MnAuCoGe [F-43m], on the lattice of MnRhCoGe by HSE06 -> magnetic moment per atom 1.58 Bohr magnetons per atom
ZrNbO4 [Pmmm] by r²SCAN -> density of states within about 0.4 eV of the Fermi energy 0.418 states/eV per atom